Simulation summary

SrYO (space group No. 12), (110) facet, 7.8-Å-thick slab
functional: HSE06
N(E) within ~0.2 eV of EF: 0.623 states/eV per atom

ScCu4P2 (space group R-3m), (11-20) surface, 3.9 Å film
functional: PBEsol
surface energy: 1.23 J/m²

Ta2N (space group P-31m), (11-20) surface, 5.3 Å film
functional: r2SCAN
surface energy: 3.34 J/m²

chalcopyrite CuBSe2, In on the Cu site, 1 out of 10
functional: HSE06
remark: doubtful: it includes the strain energy of another functional's geometry
energy of substitution: 2.90 eV

Hf6TiN7 (space group R-3), neutral H interstitial, 28-atom cell, from the pure elements
functional: HSE06
remark: doubtful: it includes the strain energy of another functional's geometry
formation energy E_f: 1.55 eV

Rh2Co3 (space group No. 166), (10-11) facet, 6.7-Å-thick slab
functional: r2SCAN
N(E) within ~0.2 eV of EF: 1.018 states/eV per atom
spin polarisation near the Fermi level: -54.45 %
highest spin moment of any atom: 2.194 μB

zirconium orthogermanate (space group No. 15), Cu on the Zr site, 1 out of 4
functional: LDA
remark: doubtful: the moment doesn't fit the electron count, so bands are partly filled on this k-mesh
calculated largest spacing between adjacent energy levels near the Fermi level: 3.148 eV
calculated gap between the highest occupied and lowest unoccupied levels: 0.000 eV

Nb3Mo3CN5 (space group No. 156), Si on the C site, 1 out of 4
functional: r2SCAN+D3(BJ)-ATM+SOC
N(E) within ~0.4 eV of EF: 0.433 states/eV per atom

TiCoAl (space group I4mm)
functional: r2SCAN
lattice parameter a: 2.824 Å
c-axis lattice parameter: 10.08 Å

MnNi2S6 (space group No. 12), two-dimensional crystal, 2 ML
functional: r2SCAN+rVV10
mean nearest-neighbor separation: 2.259 Å
height difference Δz between the highest and lowest atoms: 8.192 Å
average layer-to-layer distance: 5.599 Å

PtIn5 (space group P21/m), (100) surface, 8.3 Å film
functional: PBEsol
surface energy: 0.66 J/m²

RuCu5 (space group No. 12), (100) facet, 11.5-Å-thick slab
functional: r2SCAN+SOC
remark: doubtful: it includes the strain energy of another functional's geometry
surface energy: 1.80 J/m²

ZrFeSb (space group No. 186), (11-20) facet, 8.6-Å-thick slab
functional: MS0
N(E) within ~0.2 eV of EF: 0.467 states/eV per atom
spin polarisation near the Fermi level: -40.35 %
highest spin moment of any atom: 2.519 μB

SrMg5 (space group No. 123), Zr on the Sr site, 1 out of 9
functional: HSE06
remark: doubtful
N(E) within ~0.4 eV of EF: 0.384 states/eV per atom

CaFe2Ni3 (space group No. 191)
functional: r2SCAN
lattice parameter a: 5.076 Å
c-axis lattice parameter: 3.815 Å

HgSbAs (space group No. 156), Bi on the Sb site, 1 out of 9
functional: HSE06
remark: doubtful: it relaxed to a cell whose proportions differ from the given one's by over 8%
N(E) within ~0.4 eV of EF: 0.220 states/eV per atom